Computed values

Within PET-OMat-S (machine-learned potential), In₄Li₅ in No. 164 is found to have an energy of formation of -0.30 eV per atom.

A neutral vacant Bi site (Va_Bi) in Bi₂O₂Se in No. 139 (25-atom simulation cell, with respect to the elemental phases) was studied in DFT (PBEsol), where its defect formation energy equals 4.52 eV.